InSe in P63mc by PET-MAD-S 1.6 (machine-learned potential) => energy relative to the I4/mcm structure 177.0 meV/atom
monoclinic Zn<sub>4</sub>S<sub>3</sub>Se in Pm, no. 6 by LDA => hole mass (harmonic mean over directions) 0.398 m_e